Relaxed structures from a DFT study of interstitial H near the interface of amorphous ZrO2 on amorphous Al2O3

They can include metastable forms and reference structures, such as a clean host or a free molecule. Learned potentials proposed many of the starting structures, and made any amorphous part.

A periodic cell (Al52HO158Zr40, charge -1), relaxed in HSE06:
251
Lattice="11 0 0 0 11 0 0 0 23.5601" pbc="T T T"
O 0.697 4.472 0.122
Al 3.286 7.1 0.092
Zr 0.019 6.497 0.21
O 9.551 3.164 0.334
Zr 1.093 9.42 0.367
Zr 4.648 2.217 0.458
O 7.098 7.209 0.491
O 2.303 0.097 0.555
O 3.746 5.381 0.55
Zr 8.179 1.786 0.868
Zr 8.034 8.846 1.044
Zr 4.443 9.957 1.04
O 10.08 8.247 1.065
O 1.659 7.533 1.274
O 4.354 7.735 1.442
O 8.506 10.883 1.403
O 0.871 1.895 1.608
O 7.408 4.965 1.63
O 6.272 9.72 1.729
Zr 5.327 5.749 1.928
O 4.319 1.038 2.005
O 4.965 3.649 2.031
Zr 10.747 3.61 2.113
O 10.131 5.804 2.084
H 9.486 2.089 2.325
O 0.732 9.781 2.362
O 6.904 1.599 2.628
Zr 2.039 0.562 2.741
O 3.291 9.837 2.689
O 1.42 4.192 3.033
Zr 10.624 8.031 3.071
O 8.482 8.911 3.112
Zr 2.956 7.896 3.239
Zr 7.383 10.757 3.316
O 3.853 6.09 3.356
O 6.592 6.707 3.407
Zr 8.259 5.362 3.452
Zr 5.124 2.405 3.649
O 9.47 3.766 3.832
O 1.242 6.993 3.879
O 3.24 1.577 4.11
O 6.876 3.941 4.237
O 8.889 0.624 4.375
O 0.926 0.697 4.443
O 9.392 6.959 4.413
Zr 2.473 4.925 4.452
O 6.125 9.659 4.514
O 4.309 3.945 4.71
Zr 7.457 7.958 4.905
O 10.966 8.948 4.931
Zr 8.311 2.51 5.048
O 3.478 8.415 5.11
O 6.33 1.609 5.277
O 1.738 3.38 5.636
Zr 10.378 10.788 5.554
O 7.518 5.987 5.718
O 8.608 9.441 5.781
Zr 2.272 1.401 5.943
Zr 5.782 4.777 5.986
O 1.635 5.921 6.146
Zr 10.917 7.154 6.089
Zr 4.76 9.473 6.161
O 4.082 0.426 6.33
O 10.042 1.92 6.282
O 10.241 5.205 6.345
O 4.253 6.002 6.551
O 7.795 3.471 6.729
O 6.473 8.346 6.667
O 1.253 10.863 6.775
O 4.87 3.313 7.212
Zr 0.771 4.142 7.231
Zr 5.728 1.447 7.408
O 1.113 8.11 7.448
Zr 8.52 5.252 7.542
O 7.773 0.813 7.607
Zr 7.798 9.715 7.599
O 9.917 10.484 7.628
Zr 2.904 6.912 7.668
O 9.439 7.275 7.713
O 1.631 2.334 7.916
O 5.806 10.393 7.928
O 6.47 5.294 7.978
O 3.762 8.768 7.967
Zr 9.547 1.623 8.234
O 10.057 3.731 8.439
O 1.599 5.467 8.546
Zr 0.75 9.888 8.467
O 4.027 1.034 8.953
Zr 5.139 4.262 9.03
O 6.189 2.448 9.202
O 0.025 0.768 9.518
O 4.119 6.082 9.47
O 8.372 9.25 9.483
Zr 4.331 10.066 9.54
O 8.619 5.57 9.579
Zr 2.28 1.8 9.786
O 3.256 3.655 9.79
O 2.209 10.436 9.808
Zr 9.492 7.435 9.91
O 0.073 8.721 10.048
O 8.959 2.184 10.122
O 5.778 8.523 10.179
O 2.31 7.414 10.335
Zr 2.18 5.338 10.486
Zr 9.632 4.056 10.612
O 0.862 3.742 10.653
O 5.859 10.968 10.7
Zr 5.606 1.91 11.067
O 5.63 4.059 11.065
O 10.659 6.076 11.097
Zr 4.483 7.304 11.109
Zr 7.302 9.619 11.191
Zr 10.219 0.865 11.449
O 3.71 1.622 11.478
O 3.679 9.148 11.461
O 8.47 7.86 11.594
Zr 1.578 8.958 11.572
O 1.304 1.45 11.755
O 8.268 0.319 11.919
O 8.275 4.475 12.141
O 3.274 5.915 12.213
O 6.191 6.578 12.203
O 10.198 2.739 12.251
Al 6.555 4.848 12.267
O 10.973 10.12 12.292
Al 0.9 3.187 12.37
Al 2.742 1.225 12.924
O 6.481 2.086 12.896
Al 10.799 6.286 12.866
O 1.156 7.465 13.027
Al 7.579 7.355 13.113
O 0.696 4.79 13.225
O 6.985 9.104 13.16
O 2.123 10.472 13.406
Al 8.126 1.337 13.489
O 2.217 2.895 13.558
O 9.132 6.327 13.686
O 4.243 0.652 13.846
O 9.836 0.753 13.846
Al 2.768 6.586 13.812
O 6.642 4.636 14.028
Al 8.428 4.56 14.114
O 3.575 8.187 14.136
Al 0.328 10.676 14.057
Al 5.64 1.534 14.38
O 8.657 2.825 14.433
Al 3.59 10.014 14.429
O 7.043 0.465 14.693
O 4.405 5.876 14.668
Al 6.872 9.695 14.829
Al 1.53 4.065 14.851
O 6.798 7.328 14.9
O 0.857 1.183 15.09
Al 10.223 2.113 15.084
Al 4.932 7.543 15.184
Al 5.431 4.628 15.293
O 1.969 5.808 15.254
O 5.2 9.498 15.424
O 10.821 9.634 15.396
O 5.247 2.834 15.529
O 10.834 3.818 15.489
O 8.239 9.177 15.824
O 8.436 5.206 15.954
O 3.05 10.752 15.958
Al 8.215 7.305 16.079
Al 2.194 1.304 16.227
O 2.392 3.16 16.175
O 9.988 7.075 16.382
O 9.623 1.211 16.489
Al 9.332 10.412 16.541
Al 10.234 5.171 16.604
Al 0.063 8.449 16.686
O 4.356 7.383 16.848
O 5.862 4.882 17.049
Al 2.237 6.218 16.995
Al 4.362 10.284 17.161
Al 5.501 2.413 17.298
O 1.628 7.894 17.342
O 5.271 0.745 17.379
O 7.245 2.836 17.52
Al 7.646 4.644 17.491
O 0.698 5.484 17.542
Al 8.502 1.642 17.747
O 7.375 7.151 17.669
O 10.364 9.695 17.813
O 8.026 10.961 17.808
O 2.474 1.507 17.933
Al 2.546 3.35 17.966
Al 5.638 7.625 18.001
O 9.561 4.342 18.086
O 3.186 5.159 18.057
O 5.574 9.355 18.192
O 2.998 10.03 18.394
O 4.405 3.153 18.556
Al 4.897 4.969 18.624
Al 2.139 8.624 18.885
Al 6.928 10.207 18.916
O 1.161 3.519 19.127
Al 0.138 5.027 19.22
O 7.604 5.096 19.232
O 9.117 2.033 19.318
O 5.31 6.572 19.345
Al 2.697 0.466 19.438
Al 10.696 10.347 19.432
Al 8.019 6.926 19.451
O 0.872 0.591 19.745
O 9.75 6.816 19.667
O 7.691 8.817 19.699
Al 8.786 3.809 19.754
O 0.673 8.944 19.84
O 1.129 6.202 20.18
O 3.039 7.889 20.18
O 6.696 0.393 20.283
O 2.769 1.973 20.44
Al 1.018 2.27 20.368
O 5.318 4.419 20.437
Al 3.977 3.199 20.604
Al 0.014 7.511 20.632
O 9.446 10.766 20.57
Al 8.257 1.262 20.728
O 10.232 4.225 20.699
O 3.744 10.601 20.761
O 7.804 3.014 21.027
Al 2.692 6.277 21.031
O 7.252 6.934 21.147
Al 5.717 6.047 21.172
O 2.966 4.493 21.36
Al 7.243 8.661 21.401
Al 3.961 8.842 21.392
Al 5.265 0.255 21.456
O 5.067 2.203 21.61
O 5.659 9.336 21.686
Al 6.386 3.419 21.887
O 4.321 6.918 21.935
O 0.468 2.391 22.06
O 0.081 8.028 22.334
Al 9.501 10.612 22.325
O 8.471 1.007 22.497
Al 10.366 3.868 22.479
O 6.403 5.041 22.577
O 8.387 9.266 22.594
O 1.946 6.316 22.678
O 9.408 5.548 22.905
O 3.114 8.889 23.048
Al 2.471 4.511 23.137
O 0.045 10.916 23.061
O 5.071 0.321 23.232
O 2.781 2.739 23.429
Al 1.288 1.507 23.459
O 6.574 2.682 23.548
Al 7.75 5.652 23.553

A periodic cell (Al104HO316Zr80, charge +1), relaxed in HSE06:
501
Lattice="11 11 0 -11 11 0 0 0 23.5601" pbc="T T T"
O 0.694 4.519 0.143
Al 3.257 7.165 0.091
O 0.704 15.537 0.145
Zr 0.004 6.569 0.157
Zr -0.017 17.551 0.226
Zr 1.175 20.49 0.237
Zr 1.075 9.478 0.399
Zr -6.37 13.226 0.426
Zr 4.628 13.261 0.437
O -1.412 3.075 0.521
O -3.933 7.244 0.506
O 6.91 7.207 0.538
O -8.707 11.202 0.46
O -1.398 14.089 0.529
O 3.858 16.377 0.507
O 3.72 5.452 0.563
O 2.281 11.15 0.591
Zr -2.889 12.792 0.796
Zr 8.115 12.761 0.802
O -0.95 8.271 1.06
Zr -2.995 8.896 1.057
Zr 7.896 8.873 1.067
Zr -6.573 10.006 1.057
Zr 4.415 10.019 1.055
O -1.238 19.04 1.082
O 1.613 7.573 1.268
O 4.328 7.809 1.444
O -2.483 10.933 1.413
O 8.637 10.901 1.386
O -6.704 7.75 1.452
O 1.272 18.758 1.486
O 0.858 1.978 1.639
O -3.587 4.993 1.626
O -3.585 15.985 1.599
O 0.838 12.938 1.679
O -4.759 9.775 1.755
O 6.249 9.874 1.78
Zr 5.339 5.827 1.867
Zr -5.65 5.726 1.973
H 10.464 10.589 1.972
O -6.715 12.007 1.994
O 4.301 12.083 1.996
O -6.022 14.641 1.982
O 4.998 14.651 2.045
O -0.781 5.853 2.115
O -0.757 16.776 2.148
Zr -0.025 3.851 2.158
Zr -0.021 14.786 2.196
O 0.286 21.088 2.16
O 0.713 9.822 2.382
O -8.055 9.804 2.51
O -4.089 12.615 2.544
O 6.934 12.592 2.533
O 3.278 9.878 2.719
Zr -8.906 11.707 2.736
Zr 2.056 11.598 2.783
Zr -0.45 18.982 3.004
O 1.578 4.303 3.106
Zr -0.358 8.05 3.061
O -2.545 8.943 3.109
O 8.418 8.956 3.119
O 1.598 15.288 3.107
Zr 2.897 18.865 3.246
Zr 2.971 7.932 3.268
Zr -2.726 5.339 3.439
O 3.915 6.141 3.362
O -4.378 6.681 3.409
O 6.632 6.69 3.38
Zr -3.608 10.794 3.393
Zr -2.755 16.308 3.41
O 3.877 17.094 3.382
Zr 7.38 10.789 3.468
O -1.524 3.603 3.569
Zr 5.179 13.348 3.611
Zr -5.808 13.424 3.604
O -1.541 14.564 3.586
O 1.254 7.067 3.897
O 1.197 18.042 3.988
O -7.707 12.64 4.101
O 3.292 12.568 4.139
O -1.986 11.678 4.24
O 9.076 11.708 4.161
O -4.073 14.908 4.222
O 6.944 14.912 4.228
O -1.635 17.927 4.348
O -1.613 6.96 4.382
O -9.993 11.711 4.425
O -4.906 9.617 4.482
O 6.053 9.566 4.486
O 0.968 11.726 4.481
Zr 2.658 4.993 4.604
Zr 2.668 15.919 4.636
O -6.587 14.942 4.7
O 4.423 14.883 4.727
Zr -3.53 7.964 4.884
Zr 7.455 7.953 4.869
O -0.11 19.96 4.857
O -7.523 8.481 5.024
O -0.078 8.952 4.954
Zr -2.657 13.478 5.049
Zr 8.363 13.479 5.006
O 6.523 12.388 5.058
O -4.537 12.473 5.135
O 3.465 8.399 5.15
Zr -0.601 10.809 5.544
Zr 10.397 10.807 5.501
O 1.832 3.4 5.662
O -3.457 5.976 5.701
O -2.461 9.567 5.712
O 8.489 9.649 5.65
O 1.803 14.363 5.675
O -3.476 16.98 5.693
Zr -8.678 12.399 5.961
Zr 2.329 12.379 5.988
Zr -5.169 15.771 6.003
Zr 5.852 15.752 6.005
Zr -0.022 18.138 6.003
Zr -0.085 7.156 6.081
Zr -6.221 9.462 6.145
O 1.623 5.937 6.162
Zr 4.785 9.447 6.174
O 1.656 16.894 6.184
O -0.978 1.901 6.251
O -0.76 5.171 6.286
O -6.868 11.427 6.285
O 4.156 11.418 6.332
O -0.977 12.92 6.281
O -0.749 16.197 6.301
O 4.178 5.919 6.481
O 4.195 16.921 6.479
O -4.506 8.33 6.648
O -3.234 3.461 6.68
O 6.518 8.321 6.658
O -9.727 10.854 6.741
O -3.231 14.492 6.696
O 1.279 10.85 6.782
Zr 0.773 4.136 7.226
O -6.095 14.273 7.193
O 4.929 14.254 7.208
Zr 0.763 15.123 7.248
O 1.127 19.085 7.403
Zr -2.459 5.232 7.523
O 1.116 8.101 7.454
Zr -5.263 12.422 7.454
Zr 5.742 12.397 7.521
Zr -2.47 16.28 7.514
Zr -3.193 9.717 7.585
Zr 7.829 9.696 7.576
O 9.929 10.448 7.563
O -1.079 10.475 7.606
O -3.227 11.82 7.631
O -1.602 18.317 7.638
Zr 2.887 6.911 7.687
O -1.564 7.27 7.663
O 7.781 11.806 7.657
Zr 2.898 17.884 7.713
O 1.591 2.306 7.902
O -7.228 8.737 7.933
O -5.186 10.365 7.912
O 1.611 13.311 7.931
O -4.528 5.278 7.971
O 3.78 8.737 7.978
O 5.836 10.34 7.95
O -4.543 16.295 7.972
Zr -1.428 1.603 8.239
Zr -1.444 12.617 8.258
O -0.955 3.721 8.403
O -0.955 14.73 8.421
Zr 0.75 20.869 8.435
O 1.579 5.455 8.542
Zr 0.744 9.881 8.474
O 1.572 16.446 8.561
O -6.987 12.006 8.891
O 4.043 12.01 8.939
Zr -5.865 15.236 9.034
Zr 5.148 15.229 9.042
O -4.822 13.422 9.223
O 6.2 13.421 9.253
O 4.134 17.053 9.448
O 0.008 0.715 9.503
O 4.119 6.059 9.455
O -2.626 9.247 9.472
O 8.39 9.266 9.482
Zr -6.674 10.044 9.531
O 0.011 11.747 9.528
O -2.37 16.586 9.543
O -2.37 5.567 9.552
Zr 4.33 10.037 9.563
O 3.247 3.638 9.754
O -8.789 10.422 9.776
O 2.21 10.442 9.803
Zr -8.716 12.783 9.773
Zr 2.271 12.783 9.804
O 3.26 14.638 9.762
Zr -1.518 7.431 9.912
Zr -1.52 18.445 9.896
O 0.068 8.71 10.048
O 0.087 19.699 10.018
O -2.018 2.178 10.105
O -2.042 13.189 10.119
O -5.224 8.517 10.166
O 5.782 8.514 10.188
O 2.305 7.4 10.297
O 2.328 18.396 10.272
Zr 2.175 5.332 10.483
Zr 2.188 16.318 10.491
O 0.854 3.741 10.641
Zr -1.372 4.056 10.617
Zr -1.378 15.072 10.619
O -5.152 10.962 10.672
O 5.839 10.958 10.718
O 0.869 14.731 10.653
O -0.359 6.072 11.097
Zr -6.51 7.291 11.096
Zr 4.488 7.283 11.103
Zr -5.373 12.896 11.107
Zr 5.603 12.894 11.125
O -5.381 15.048 11.067
O 5.614 15.048 11.076
O -0.36 17.069 11.094
Zr -3.702 9.621 11.185
Zr 7.306 9.62 11.19
O -7.332 9.129 11.44
Zr -0.789 0.859 11.452
O 3.666 9.122 11.453
Zr -0.796 11.869 11.468
O -7.281 12.605 11.451
O 3.694 12.622 11.475
O -2.538 7.858 11.585
Zr 1.564 8.942 11.579
O -2.534 18.852 11.581
Zr 1.57 19.943 11.553
O 1.311 1.448 11.726
O 1.295 12.449 11.762
O -2.759 11.336 11.92
O 8.252 11.334 11.915
O -2.733 4.466 12.131
O -2.738 15.478 12.129
O -0.801 2.736 12.244
O 3.265 5.916 12.205
O -4.812 6.571 12.195
O 6.184 6.57 12.203
O -0.809 13.753 12.248
O 3.266 16.926 12.204
Al -4.451 4.841 12.274
O -0.031 10.122 12.29
Al -4.457 15.839 12.278
O -0.022 21.114 12.277
Al 0.901 3.182 12.36
Al 0.895 14.189 12.377
Al -0.212 6.279 12.867
Al -8.254 12.222 12.91
Al 2.734 12.228 12.936
O -4.521 13.107 12.927
O 6.478 13.095 12.928
Al -0.213 17.285 12.862
O 1.145 7.461 13.012
O 1.15 18.464 12.998
Al -3.43 7.355 13.11
O -4.021 9.107 13.15
Al -3.426 18.352 13.111
O 0.696 4.786 13.215
O 6.997 9.104 13.157
O 0.694 15.796 13.226
O -8.88 10.482 13.408
O 2.117 10.478 13.415
O 2.214 2.887 13.548
Al -2.879 12.346 13.506
Al 8.124 12.331 13.501
O 2.214 13.903 13.563
O -1.881 6.321 13.683
O -1.879 17.324 13.687
Al 2.766 6.586 13.812
O -6.749 11.652 13.828
O 4.25 11.652 13.831
O -1.165 11.768 13.836
O 9.838 11.753 13.832
Al 2.762 17.593 13.812
O -4.366 4.633 14.034
O -4.365 15.638 14.04
Al -2.58 4.558 14.129
O -7.437 8.195 14.135
O 3.559 8.191 14.139
Al -10.673 10.677 14.058
Al 0.325 10.686 14.06
Al -2.579 15.571 14.138
O -2.346 2.823 14.432
Al -7.413 10.024 14.436
Al 3.587 10.022 14.437
Al -5.367 12.535 14.403
Al 5.637 12.526 14.406
O -2.343 13.837 14.438
O 4.397 5.875 14.66
O -3.961 11.466 14.702
O 7.041 11.455 14.703
O 4.393 16.874 14.66
Al 1.519 4.075 14.843
Al -4.14 9.692 14.825
Al 6.861 9.681 14.832
O -4.214 7.336 14.893
O 6.786 7.34 14.903
Al 1.519 15.087 14.856
O 0.845 1.19 15.095
Al -0.781 2.117 15.084
O 0.848 12.202 15.091
Al -0.779 13.133 15.09
O 1.957 5.819 15.249
Al -6.083 7.545 15.179
Al 4.914 7.545 15.186
Al -5.585 15.627 15.302
Al 5.416 15.623 15.296
O 1.952 16.834 15.261
O -5.81 9.503 15.426
O 5.185 9.5 15.424
O -0.195 9.65 15.393
O -0.193 20.641 15.395
O -0.178 3.829 15.487
O -0.176 14.844 15.508
O -5.766 13.829 15.554
O 5.236 13.824 15.553
O -2.775 9.184 15.826
O 8.222 9.179 15.844
O -2.576 5.208 15.963
O -7.94 10.791 15.963
O 3.06 10.802 15.958
O -2.576 16.216 15.978
Al -2.794 7.313 16.071
Al -2.803 18.313 16.093
O 2.379 3.18 16.173
Al -8.822 12.329 16.23
Al 2.176 12.338 16.235
O 2.378 14.192 16.184
O -1.026 7.085 16.377
O -1.03 18.088 16.398
Al -1.687 10.43 16.536
Al 9.312 10.421 16.548
O -1.386 12.231 16.489
O 9.603 12.218 16.485
Al -0.775 5.182 16.606
Al -0.771 16.196 16.632
Al 0.043 8.465 16.681
Al 0.045 19.464 16.688
O -6.668 7.372 16.842
O 4.322 7.363 16.847
Al 2.231 6.244 16.989
Al 2.233 17.25 17.001
O -5.168 15.885 17.064
O 5.842 15.887 17.054
Al -6.661 10.316 17.185
Al 4.331 10.32 17.182
O 1.612 7.92 17.337
Al -5.512 13.431 17.329
Al 5.488 13.425 17.327
O -5.727 11.757 17.447
O 1.613 18.924 17.352
Al -3.37 4.663 17.506
O 0.688 5.503 17.54
O 5.282 11.75 17.452
O -3.766 13.866 17.544
O 7.233 13.854 17.547
Al -3.381 15.681 17.516
O 0.691 16.525 17.58
O -3.639 7.152 17.66
Al -2.507 12.668 17.744
Al 8.492 12.656 17.748
O -3.657 18.141 17.678
O -0.656 9.714 17.809
O -2.99 10.99 17.799
O 8.013 10.975 17.823
O -0.651 20.708 17.82
O -8.564 12.541 17.942
O 2.436 12.544 17.946
Al 2.498 3.385 17.965
Al -5.377 7.631 17.981
Al 5.602 7.626 18.001
Al 2.509 14.383 17.977
O -1.451 4.364 18.104
O 3.159 5.175 18.067
O -1.439 15.392 18.133
O 3.159 16.188 18.083
O -5.462 9.355 18.196
O 5.52 9.352 18.183
O -8.036 10.07 18.41
O 2.958 10.079 18.399
Al 4.864 4.982 18.628
O -6.632 14.166 18.585
O 4.37 14.171 18.568
Al 4.869 15.984 18.613
Al 2.114 8.662 18.872
Al -4.108 10.241 18.886
Al 6.86 10.24 18.889
Al 2.106 19.663 18.889
O 1.122 3.554 19.137
Al 0.104 5.066 19.222
O 1.14 14.558 19.162
O -1.881 2.034 19.323
O -3.409 5.115 19.254
O -5.693 6.586 19.334
O -1.891 13.058 19.319
O -3.416 16.118 19.264
Al 0.116 16.052 19.255
O 5.279 6.582 19.359
Al -2.979 6.955 19.428
Al -0.332 10.383 19.421
Al -8.361 11.514 19.446
Al -0.346 21.376 19.436
Al 2.645 11.512 19.453
Al -3.026 17.95 19.472
O -1.249 6.813 19.633
O 7.602 8.831 19.691
O -3.312 8.851 19.666
O -1.3 17.872 19.724
Al -2.22 3.818 19.767
O 0.652 8.984 19.832
O -10.186 11.632 19.758
O 0.825 11.638 19.765
Al -2.224 14.833 19.776
O 0.651 19.983 19.863
O 1.11 6.231 20.179
O 3.013 7.931 20.173
O 3.005 18.913 20.19
O -4.326 11.426 20.266
O 6.648 11.413 20.276
O 1.067 17.226 20.28
Al 0.942 2.317 20.383
Al 0.96 13.313 20.406
O -5.701 15.429 20.45
O 5.29 15.435 20.431
O -8.302 13.007 20.476
O 2.714 13.016 20.474
Al -0.005 7.545 20.595
O -1.579 10.787 20.574
O 9.397 10.75 20.588
Al -7.074 14.22 20.588
Al 3.927 14.238 20.603
O -0.788 4.221 20.747
Al -2.766 12.277 20.706
Al 8.221 12.254 20.702
Al -0.027 18.569 20.656
O -7.285 10.648 20.759
O 3.696 10.646 20.768
O -0.79 15.223 20.761
Al 2.671 6.322 21.016
O -3.218 14.027 21.035
O 7.783 14.007 21.02
Al -5.238 6.062 21.107
O -3.722 6.976 21.137
Al 2.654 17.32 21.055
Al 5.67 6.076 21.18
O -3.785 17.957 21.192
Al -7.034 8.907 21.331
O 2.953 4.54 21.361
Al -3.753 8.707 21.367
Al 7.172 8.695 21.391
Al 3.91 8.893 21.392
Al -5.749 11.289 21.435
O 2.939 15.553 21.394
Al 5.222 11.291 21.45
O -5.344 9.374 21.632
O -5.987 13.22 21.61
O 5.016 13.243 21.617
O 5.603 9.379 21.706
Al 6.354 14.448 21.841
Al -4.666 14.457 21.829
O -6.622 6.951 21.885
O 4.283 6.964 21.941
O 0.417 2.416 22.102
O 0.427 13.417 22.121
O 0.009 8.053 22.3
Al -1.512 10.627 22.322
Al 9.435 10.588 22.346
O 0.094 19.102 22.374
O -4.584 5.067 22.533
O -2.565 12.019 22.485
O 8.398 11.993 22.482
Al -0.696 3.856 22.561
O -2.647 9.302 22.602
O 8.301 9.263 22.615
Al -0.682 14.858 22.57
O -4.657 16.054 22.587
O 1.919 6.368 22.671
O 2.019 17.429 22.8
O -1.618 5.493 22.97
O -7.835 8.909 23.034
O -1.63 16.515 22.975
O -0.001 21.889 23.041
Al 2.472 4.583 23.128
O 3.067 8.944 23.054
O 0.013 10.951 23.089
O -5.928 11.32 23.224
O 5.044 11.369 23.233
Al 2.484 15.562 23.164
Al 1.29 1.614 23.471
O 2.772 2.819 23.453
Al -3.287 5.692 23.544
Al 1.247 12.547 23.512
O -4.45 13.683 23.491
O 6.563 13.709 23.509
O 2.745 13.792 23.479
Al -3.314 16.717 23.523
Al 3.561 18.092 23.509
